First-principles data

Q: What does PBEsol on r²SCAN+rVV10 geometries give for the 8-formula-unit SrTiO₃ perovskite supercell with 4 Pb substituted for Sr (one quasi-random cell, stress-free, space group P42mc, pseudocubic axes a ≤ b ≤ c) (remark: not checked against measurements)?
A: The mean Born effective charge of Ti along a is 6.72 e, the mean Born effective charge of Ti along b is 6.72 e, the mean Born effective charge of Ti along c is 5.68 e, the mean Born effective charge of O along a is -3.28 e, the mean Born effective charge of O along b is -3.28 e and the mean Born effective charge of O along c is -2.94 e.